gas-phase bond fission of SnF₃Br yielding SnF₂Br + F; B2GP-PLYP-D3(BJ)//ωB97X-D3(BJ) (remark: not checked against measurements); ΔE_diss(0 K): 4.51 eV
AlN, Si atom occupying a N lattice site, net magnetization 0 μB (q = +5), 1 μB (q = +4), metastable geometry for q = +4; r²SCAN (remark: the same atoms are lower as another defect; it has rearranged away from the named sites; one charge is never the lowest (negative U); an unsure charge correction; the carrier changes its orbital on the way; one vibration describes it poorly; such barriers missed their lab check, and real ones can be far lower); activation barrier for capture of an electron at charge +5, Marcus model: 0.49 eV; classical hole trapping barrier from configuration-coordinate potential energy curves, defect charge +4 before capture: 0.17 eV; activation barrier for capture of a hole at charge +4, Marcus model: 0.02 eV
bare TiN(100), reaction GaMe3 → C3H8Ga* + H* (by C-H scission, with the H going to the surface's N; GaMe3 = trimethylgallium), 1.16 nm² cell; optB88-vdW//r2SCAN+rVV10 (remark: not checked against measurements); energy of the adsorbed products relative to the separated reactants: -0.02 eV
gaseous C2H5, name: ethyl radical; r2SCAN-D4//ωB97X-D3(BJ) (remark: not checked against measurements); IP_vert: 8.68 eV
HCl adsorbed on bare 4H-SiC(11-20), coverage 0.93 per nm², reacted: split into Cl (on Si) and H (on C), 1 Cl-H bond opened; HSE06-D3//r2SCAN+rVV10 (remark: the same calculation in r2SCAN+rVV10 missed its lab check; other products may be lower); energy change on reactive adsorption of the gas-phase molecule (negative if exothermic): -3.37 eV
amorphous Al2O3 with 7.2 OH per nm², C atom (bonded to H, O and 2 C) of intact adsorbed AlMe2(OiPr), coverage 0.90 per nm²; PBEsol ΔSCF on r2SCAN+rVV10 geometries (remark: its lab check passed, but had no case like this; one small patch, and a learned potential made the glass; the surface is metastable, as it has a lower form; a bond of the surface opens); EB(C 1s) (adsorbate-free surface E_vac = 0, calibrated to one experimental line): 291.60 eV
F⁻-induced scission of the Ge-H bond of Ge(GeH₃)₂(OH)-H (a Ge model cluster) in water, 3 extra explicit H2O, [etchant] = 1 M, direct route, no adduct; ωB97M-V/SMD//B3LYP-D4 (remark: this method missed its lab check); ΔG(separated reactants → reactant complex) at 25 °C: 26.4 kJ/mol; relative free energy of the post-cleavage intermediate carrying a new group on its center (25 °C, sum of isolated reactants set to zero): 140.5 kJ/mol; TS2 free energy referenced to the free reactants (H-transfer step, T = 25 °C): 141.2 kJ/mol; Gibbs free energy of the product complex relative to the separated reactants at 25 °C: 38.2 kJ/mol
one Ag atom adsorbed on a freestanding 1H-MoS₂ monolayer bearing one upper-surface V_S, at 6% biaxial tension; r2SCAN+rVV10 (remark: this method missed its lab check); binding energy at the global-minimum site with respect to the free atom, positive if bound: 3.06 eV; penetration transition-state energy vs. free atom: -0.57 eV; formation energy at the most stable site, referenced to bulk Ag: 0.10 eV; energy at the through-sheet saddle point with respect to bulk silver: 2.59 eV; lowest-energy-site energy with respect to an adatom on the pristine monolayer: -1.63 eV; energy relative to an adatom on the pristine sheet at the transition state for passing through: 0.86 eV